InGa₃Te₃Se [P3m1], arsenic-for-selenium substitution (AsSe), 1-in-4 replacement by HSE06+D3(BJ) (remark: doubtful) => total magnetization of the cell 0.500 μB, highest spin moment of any atom 0.099 μB
Au₃In₄ [I4̄3d], copper-for-gold substitution (CuAu), 1-in-12 replacement by HISS (remark: doubtful) => density of states within about 0.4 eV of the Fermi energy 0.233 states/eV per atom
wurtzite zinc oxide, selenium-for-oxygen substitution (SeO), 1-in-24 replacement by LDA => calculated largest E_g near the Fermi energy 0.640 eV, calculated highest occupied to lowest unoccupied eigenvalue gap 0.640 eV; vs lab value: undoped ZnO (wurtzite, P63mc): band gap = 3.4 eV (300 K)
W₂RuNi (100) [I4/mmm], slab thickness = 3.8 Å by MACE-MPA-0 (machine-learned potential) => specific surface energy 2.74 J/m2
VNi3Se4 [P-43m], neutral N interstitial, 32-atom cell by LDA => density of states within about 0.4 eV of the Fermi energy 0.745 states/eV per atom
YScAuAg [F4̄3m], neutral interstitial oxygen (Oᵢ), calculated in a cell of 32 atoms by GGA-PBEsol => density of states within about 0.4 eV of the Fermi energy 0.755 states/eV per atom
BeZnTe2 [Cm] by r²SCAN => VRH shear modulus G 32.25 GPa, Young's modulus E in the Hill approximation 80.87 GPa, Voigt-Reuss-Hill Poisson ratio ν_VRH 0.254, polycrystalline longitudinal elastic wave velocity v_l 4.262 km/s, polycrystalline shear wave velocity 2.448 km/s, θ_D from elastic constants 275.3 K
K2NiF4-type Ca2GeO4 [I4/mmm] by r²SCAN => CBM effective mass 0.44 mₑ
Y₂Rh₃GaGe₄ [P4̄m2], lead-for-gallium substitution (PbGa), 1-in-4 replacement by PET-OMat-S (machine-learned potential) => substitution energy 1.48 eV
AuNiBi2 [P-3m1], (10-10) surface, 7.5 Å film by r²SCAN => average nearest-neighbor distance 2.688 Å, extent of the slab's atomic coordinates along the surface normal 6.115 Å, minimum atomic pair distance r_min 2.668 Å
MgTi2Pt2 [P4/mbm], (100) surface, 11.3 Å film by r²SCAN => specific surface energy 2.26 J/m2
Ca₃Al₂Ge₄ [C2/m] by GGA-PBEsol => VRH shear modulus G 36.22 GPa, Young's modulus E in the Hill approximation 89.30 GPa, Voigt-Reuss-Hill Poisson ratio ν_VRH 0.233, polycrystalline longitudinal elastic wave velocity v_l 5.133 km/s, polycrystalline shear wave velocity 3.030 km/s, θ_D from elastic constants 358.2 K
Ru3RhPt [P3m1] by r²SCAN => formation energy from the elements 0.03 eV/atom
barium chromate (BaCrO₄) [Cmcm], (001) facet, slab thickness = 7.9 Å by TASK => valence band maximum below the vacuum level 7.18 eV
SrCaGa₄O₈ [Imm2], neutral interstitial fluorine (Fᵢ), 28-atom cell, μ_i = μ_i(pure element) by r²SCAN+D3(BJ)-ATM => defect formation enthalpy ΔH_f -1.17 eV
CuC₃NH₄I [P1̄], isolated sheet, 2 monolayers by rVV10 => valence band maximum below the vacuum level 4.60 eV